Calculated properties

Calculations on the aqueous-phase oxidation of SiH₂(OH)-SnH₃ (a cluster representing SiGeSn) at the Si-Sn bond by the HO₂⁻ ion (3 further explicit waters, etchant at 1 mol/L, multistep oxidation) with B3LYP-D4/C-PCM (remark: this method missed its lab check) yield a Gibbs energy change at 25 °C on going from the structure at the foot of the ωB97M-V barrier to the one at its top of 23.5 kJ mol⁻¹.